Computed values

AcNbO4 (space group I4_1/a)
functional: r²SCAN
first-neighbor distance r(Nb–O): 1.86 Å
first-neighbor distance r(Ac–O): 2.60 Å

Ce4Rh12Si (space group Im-3m)
functional: r²SCAN
first-neighbor distance r(Rh–Si): 2.30 Å
first-neighbor distance r(Rh–Rh): 2.75 Å
first-neighbor distance r(Ce–Rh): 2.91 Å

BaIn2P2 (space group P2/m)
functional: r²SCAN+rVV10
first-neighbor distance r(In–P): 2.60 Å
first-neighbor distance r(Ba–P): 3.13 Å

C9H13NO10 (space group P-1)
functional: r²SCAN+rVV10
first-neighbor distance r(H–O): 0.98 Å
first-neighbor distance r(H–N): 1.03 Å
first-neighbor distance r(C–H): 1.08 Å
first-neighbor distance r(C–O): 1.22 Å

LaMg5Ni (space group Cmcm)
functional: r²SCAN
first-neighbor distance r(La–Ni): 2.64 Å
first-neighbor distance r(Mg–Ni): 2.70 Å
first-neighbor distance r(Mg–Mg): 3.01 Å

Rb2CuAs (space group Cmcm)
functional: r²SCAN+rVV10
first-neighbor distance r(Cu–As): 2.32 Å
first-neighbor distance r(Rb–Rb): 3.51 Å

CsK2ScI6 (space group R3)
functional: r²SCAN+rVV10
first-neighbor distance r(Sc–I): 2.90 Å
first-neighbor distance r(K–I): 3.41 Å
first-neighbor distance r(Cs–I): 3.66 Å

Cs3YSb2Te6 (space group C2/m)
functional: r²SCAN+rVV10
first-neighbor distance r(Sb–Te): 3.09 Å
first-neighbor distance r(Y–Te): 3.10 Å
first-neighbor distance r(Cs–Te): 3.78 Å